DFT results

MoCl5 adsorbed on Si(111), with one H on each top Si atom (coverage 0.87 per nm², intact) was studied in r2SCAN+rVV10 (remark: the gap nearly closes, so it's sensitive to the cell and method), where its Bader net charge on the adsorbed molecule or its fragments equals -0.29 e, its adsorption-induced vacuum level shift equals 0.92 eV and its modulus of the adsorbate's Hirshfeld-projected spin magnetic moment equals 1.29 μ_B.